Within r²SCAN, ScHf3N (Pmn21) is found to have an average volume per atom of 18.7 Å3/atom.
RbHf2N3 (I4/mmm) was studied in r²SCAN, where its average volume per atom equals 15.6 Å3/atom.
Mg16NS15 (Fmm2) was studied in r2SCANh, where its average volume per atom equals 21.9 Å3/atom.
Within HSEsol, ZnGa7Al8Sb16 (P1) is found to have an average volume per atom of 28.4 Å3/atom.